HSE06 gives the Y-vacancy pair (YZr–VO) in HfZrO4 (HZO) (No. 7) (polar orthorhombic phase, Hf and Zr in alternate (001) planes, charge 0, spin 1/2, on the O site with 1 Hf and 2 Zr at a mean 2.11 Å, about C1 symmetry, nucleus: Zr with 6 O at 2.01 to 2.25 Å, 3.59 Å from the atom with the most spin) a ⁹¹Zr quadrupole coupling constant C_Q of -36.4 MHz, a nuclear quadrupole coupling asymmetry η of 0.47, a Voronoi spin population of the atom of 0.182 electrons, a s-projected spin magnetization within the atom's PAW sphere of 0.013 electrons, a p-orbital spin population in the atom's PAW sphere of 0.006 electrons and a d-orbital spin population in the atom's PAW sphere of 0.060 electrons. PBEsol on HSE06 geometries predicts that the Cl-Ge pair (ClO–GeZr) in monoclinic zirconium dioxide (charge 0, spin 1/2, on the O site with 3 Zr at a mean 2.09 Å, about C1 symmetry, nucleus: Zr with 6 O at 2.05 to 2.24 Å and 1 Cl at 2.44 Å, 4.57 Å from the atom with the most spin) (remark: this charge is never the stable one) has a ⁹¹Zr quadrupole coupling constant C_Q of -14.1 MHz and a Voronoi spin population of the atom of 0.027 electrons.